Simulation summary

- In₃PAs₂ (space group Cm, monoclinic), V(In)⁰ defect (site 5 of 6), 36-site supercell: B1WC largest local magnetic moment (spin contribution) 0.147 μB
- RbFeO₆I (space group P312, trigonal): LAK largest local magnetic moment (spin contribution) 1.852 μB
- wurtzite MnTe (space group P63mc): DFT (r2SCAN) (remark: not the ground state) largest local magnetic moment (spin contribution) 4.460 μB [experiment: MnTe (NiAs type, P63/mmc): ordered moment 5 μB (for Mn)]
- InNiO3 (space group R3c), Co substituting for Ni, 1 in 8: vdW-DF2 largest local magnetic moment (spin contribution) 0.890 μB